nickel(111) deposited on lanthanum oxide (0001)
functional: r2SCAN+rVV10
interlayer distance at the interface: 1.70 angstrom

lithium(110) deposited on dinickel silicide (101)
functional: r2SCAN+rVV10
interlayer distance at the interface: 1.59 angstrom

VPd2 on a germanium(110) substrate
functional: r2SCAN with HSE06 band edges
remark: this method failed its lab check
φBn: 0.68 eV
φBp: -0.02 eV

platinum(110)/1L hafnium diselenide contact
functional: r2SCAN+rVV10 with HSE06 band edges
remark: this method failed a lab check: a barrier's change between two contacts, against spectra
φBn: 0.425 eV
φBp: 0.711 eV

interface of potassium niobate with PbTi0.25Zr0.75O3 on YLuO3(001)
functional: a dielectric-dependent hybrid + spin-orbit coupling
VBM of KNbO3 relative to PbTi0.25Zr0.75O3: -0.690 eV
calculated band gap Eg of KNbO3: 2.754 eV
calculated band gap Eg of PbTi0.25Zr0.75O3: 3.172 eV

interface of AgSb0.75Nb0.25O3 with LaSc0.25Al0.75O3 on SrTiO3(001)
functional: a dielectric-dependent hybrid + spin-orbit coupling
VBM of AgSb0.75Nb0.25O3 relative to LaSc0.25Al0.75O3: 0.339 eV
calculated band gap Eg of AgSb0.75Nb0.25O3: 2.290 eV
calculated band gap Eg of LaSc0.25Al0.75O3: 6.115 eV

P31c Si3N4(10-10) on Im-3m Ta(110)
functional: r2SCAN+rVV10
remark: an idealized interface; this method failed its lab check
high-frequency (clamped-ion) inverse interface capacitance: -1.1 m²/F
EOT adder in the frozen-ion approximation: -0.4 angstrom

lanthanum monosilicide on an InGaAs2(110) substrate
functional: r2SCAN
interfacial energy per unit area (γ_int): -0.54 J/m^2